Au₆Ge₅ in C2/m by DFT-HSE06 -> DOS within ~0.4 eV of E_F 0.290 states/eV per atom
Pd₅Au₂Cu in I4/mmm, ε_[100] = +2.25%, uniaxial by DFT-PBEsol -> atomic volume 15 Å3/atom
K2PtF6 in P-3m1 by DFT-PBEsol -> calculated smallest direct gap 2.514 eV
Ti₂FePd₉ in P4/mmm, [001], [100] shear strain component = +3% by DFT-HSE06 (remark: doubtful: the cell isn't fully relaxed) -> magnetization M 0.3 Bohr magnetons per atom